Simulation summary

the gas-phase reaction CoCp(CO) + Si(OH)2(OSiH3)2 → CoH(OSi(OH)(OSiH3)2)Cp(CO) (second reactant: a molecular model of a geminal silanol; surface modeled: silica) was studied in PW6B95-D3(BJ)//ωB97X-D3(BJ) (remark: not checked against measurements), where its activation enthalpy at 298 K (from separated reactants, singlet path) equals 86.8 kJ/mol.

the gas-phase reaction WOCl4 + NH3 → WOCl3(NH2) + HCl was studied in CCSD(T)//PBE0-D3(BJ) (remark: not checked against measurements; the barrier from the reactants' complex may be much higher), where its activation enthalpy at 298 K (one step, from separated reactants) equals 55.1 kJ/mol.

the gas-phase reaction AlMeCl2 + HF → AlFCl2 + CH4 was studied in ωB97M(2)//PBE0-D3(BJ) (remark: not checked against measurements; the reactants first form a complex; the barrier from the reactants' complex may be much higher), where its activation enthalpy at 298 K (one step, from separated reactants) equals -12.7 kJ/mol.

the gas-phase reaction WCl5 + C6H5OH → W(OC6H5)Cl4 + HCl (second reactant: a molecular model of a phenolic hydroxyl; surface modeled: an oxidised carbon mask, or a resist) was studied in ωB97M-V//ωB97X-D3(BJ) (remark: not checked against measurements; strong spin-orbit coupling is left out), where its activation enthalpy at 298 K (from separated reactants, doublet path) equals 2.4 kJ/mol.

the gas-phase reaction CH3CH2SH + Si(NH2)(OSiH3)3 → NH3 + Si(OSiH3)3(SCH2CH3) (second reactant: a molecular model of an amino group on oxide; surface modeled: silicon oxynitride) was studied in PBE0-D3(BJ)//ωB97X-D3(BJ) (remark: not checked against measurements), where its activation enthalpy at 298 K (from separated reactants, singlet path) equals 85.5 kJ/mol.

the gas-phase reaction MoO2Br2 + Si(OCH3)(OSiH3)3 → MoO2(OSi(OSiH3)3)Br + CH3Br (second reactant: a molecular model of a methoxy group; surface modeled: silica) was studied in ωB97M-V//ωB97X-D3(BJ) (remark: not checked against measurements), where its activation enthalpy at 298 K (from separated reactants, singlet path) equals 187.0 kJ/mol.

Within CCSD(T)//ωB97X-D3(BJ), the protonolysis reaction WCl₆(g) + N₂H₄(g) → W(NH₂NH)Cl₅(g) + HCl(g) (remark: the same calculation in ωB97M-V missed its lab check on activation energies; its basis overbinds saddles with such heavy atoms, so the barrier is probably too low) is found to have an activation enthalpy at 298 K (from separated reactants, singlet path) of 43.1 kJ/mol.

Within ωB97M-V//PBE0-D3(BJ), the gas-phase reaction Bi(OtBu)3 + HF → BiF(OtBu)2 + tBuOH (remark: not checked against measurements; the reactants first form a complex; the barrier from the reactants' complex may be much higher) is found to have an activation enthalpy at 298 K (one step, from separated reactants) of -40.9 kJ/mol, a Gibbs energy of activation at 298 K and 1 bar (one step, from separated reactants) of 5 kJ/mol, a Gibbs energy of activation at 500 K and 1 bar (one step, from separated reactants) of 37 kJ/mol and a Gibbs energy of activation at 700 K and 1 bar (one step, from separated reactants) of 70 kJ/mol.

the gas-phase reaction Hf(CH3)2Cp2 + SiH(OSiH3)3 → Hf(Si(OSiH3)3)(CH3)2Cp + CpH (second reactant: a molecular model of a hydride; surface modeled: silica) was studied in PW6B95-D3(BJ)//ωB97X-D3(BJ) (remark: not checked against measurements; the saddle lies below the separated products), where its activation enthalpy at 298 K (from separated reactants, singlet path) equals 206.5 kJ/mol.

Within CCSD(T)//PBE0-D3(BJ), the gas-phase reaction MoF6 + H2 → MoHF5 + HF (remark: not checked against measurements) is found to have an activation enthalpy at 298 K (one step, from separated reactants) of 171.1 kJ/mol.

the gas-phase abstraction Ir(MeCp)(chd) + O → Ir(cyclo[C(CH2)CHCHCHCH])(chd) + OH (chd: 1,3-cyclohexadiene) was studied in PW6B95-D3(BJ)//ωB97X-D3(BJ) (remark: the same calculation in ωB97M-V missed its lab check on activation energies; a lower saddle may exist), where its activation enthalpy at 298 K (from separated reactants, triplet path) equals -10.8 kJ/mol.

Within PBE0-D3(BJ), the gas-phase reaction TiEt(OMe)3 → TiH(OMe)3 + C2H4 (remark: not checked against measurements) is found to have an activation enthalpy at 298 K (one step) of 156.6 kJ/mol and an activation entropy at 298 K and 1 bar (one step) of -23 J/(mol K).

the gas-phase reaction SiH2(CH3)2 → SiHCH3 + CH4 was studied in ωB97M(2)//PBE0-D3(BJ) (remark: the same calculation in ωB97M-V missed its lab check on main-group barriers), where its activation enthalpy at 298 K (one step) equals 316.1 kJ/mol.

the gas-phase reaction Rh(EtCp)(chd) → Rh(cyclo[CH2CHCHCHCHCH]) + EtCpH (EtCpH: 1-ethylcyclopentadiene, chd: 1,3-cyclohexadiene) was studied in rev-vdW-DF2//PBE0-D3(BJ) (remark: the same calculation in ωB97M-V missed its lab check on main-group barriers; the saddle lies below the separated products), where its activation enthalpy at 298 K (one step) equals 243.7 kJ/mol.

Within r2SCAN+rVV10//PBE0-D3(BJ), the gas-phase reaction Al(CH2CHCH2)Cl2 → AlHCl2 + CH2CCH2 (remark: the same calculation in ωB97M-V missed its lab check on main-group barriers; a bond opens before this saddle, over an unknown barrier) is found to have an activation enthalpy at 298 K (one step) of 174.9 kJ/mol.

the gas-phase reaction Hf(CH3)2Cp2 + cyclo[NHSiH2NHSiH2] → Hf(NHSiH2NHSiH2CH3)(CH3)Cp2 (second reactant: a molecular model of a silazane ring of two Si; surface modeled: silicon nitride) was studied in r2SCAN-D4//ωB97X-D3(BJ) (remark: not checked against measurements; a structure keeps a stray imaginary mode), where its activation enthalpy at 298 K (from separated reactants, singlet path) equals 52.8 kJ/mol.

Within CCSD(T)//ωB97X-D3(BJ), MoOCl₄ + HCl → Mo(OH)Cl₅ (addition, gas phase) (remark: not checked against measurements; its basis overbinds saddles with such heavy atoms, so the barrier is probably too low) is found to have an activation enthalpy at 298 K (from separated reactants, singlet path) of 117.0 kJ/mol.

Within r2SCAN-D4//ωB97X-D3(BJ), the gas-phase oxygen transfer Ir(acac)(CO) + N2O → IrO(acac)(CO) + N2 (acac: acetylacetonate) (remark: the same calculation in ωB97M-V missed its lab check on activation energies; strong spin-orbit coupling is left out) is found to have an activation enthalpy at 298 K (from separated reactants, singlet path) of -10.7 kJ/mol.

the gas-phase reaction PH2(NHtBu) → PH2(NH2) + Me2C=CH2 was studied in CCSD(T)//PBE0-D3(BJ) (remark: not checked against measurements), where its activation enthalpy at 298 K (one step) equals 296.9 kJ/mol.

the gas-phase reaction PdCp(allyl) + H2 → PdCpH + propene was studied in r2SCAN-D4//PBE0-D3(BJ) (remark: not checked against measurements; the saddle lies below the separated products; oxidative addition wasn't searched), where its activation enthalpy at 298 K (one step, from separated reactants) equals 116.5 kJ/mol.

gas-phase ligand exchange between Al(CH₃)₂Cl and SiH₂Cl₂ to form Al(CH₃)Cl₂ and SiH₂ClCH₃ was studied in PBE0-D3(BJ)//ωB97X-D3(BJ) (remark: not checked against measurements), where its activation enthalpy at 298 K (from separated reactants, singlet path) equals 60.7 kJ/mol.

the gas-phase reaction MoF5 + SiH4 → MoHF4 + SiH3F was studied in ωB97M-V//PBE0-D3(BJ) (remark: not checked against measurements), where its activation enthalpy at 298 K (one step, from separated reactants) equals 45.7 kJ/mol, its Gibbs energy of activation at 298 K and 1 bar (one step, from separated reactants) equals 91 kJ/mol, its Gibbs energy of activation at 500 K and 1 bar (one step, from separated reactants) equals 121 kJ/mol and its Gibbs energy of activation at 700 K and 1 bar (one step, from separated reactants) equals 152 kJ/mol.

Within r2SCAN-D4//PBE0-D3(BJ), the gas-phase reaction ZrI4 + HF → ZrFI3 + HI (remark: not checked against measurements; the barrier from the reactants' complex may be much higher) is found to have an activation enthalpy at 298 K (one step, from separated reactants) of -5.5 kJ/mol.

Within ωB97M(2)//PBE0-D3(BJ), the gas-phase reaction SiMeCl3 + NH3 → SiMeCl2(NH2) + HCl (remark: not checked against measurements; the barrier from the reactants' complex may be much higher) is found to have an activation enthalpy at 298 K (one step, from separated reactants) of 59.3 kJ/mol.